Computed values

With DFT (LDA), we obtain for a sheet of InGaSSe (two layers, parallel, S over Se) a theoretical VBM–CBM gap of 1.16 eV.
With DFT-HSE06, we obtain for In2Al2AsSb3 (space group Pmm2) a theoretical VBM–CBM gap of 0.69 eV.
With optB86b-vdW, we obtain for orthorhombic Mn-Fe-Co compound MnFeCo<sub>6</sub> (space group Pmm2) (superlattice period 1 + 1) (remark: doubtful) a theoretical VBM–CBM gap of 0.00 eV.
With HSE06@PBE, we obtain for rhombohedral Zn<sub>2</sub>SnSiO<sub>6</sub> (space group R3) a theoretical VBM–CBM gap of 3.97 eV.